DFT results

r2SCAN predicts that an O atom (bonded to 1 In, 1 Ga and 1 Zn; 2.91 Å from the defect) at an O vacancy holding two H (charge 0; as two H on metals; the missing O was bonded to 1 Ga and 2 Zn; nearest metals Zn at 1.5 Å, Zn at 2.7 Å, Zn at 2.8 Å, Zn at 3.5 Å and Ga at 3.5 Å) in InGaZnO4 (amorphous) (remark: not checked against measurements; a learned potential made the glass; the structure isn't a minimum in HSE06; includes a lasting rearrangement of the glass; with the core hole its sign may differ) has an initial-state O 1s binding-energy shift (relative to its element's mean in the defect-free film) of 0.02 eV and an initial-state O 1s binding-energy shift (relative to the same atom without the defect) of -0.25 eV.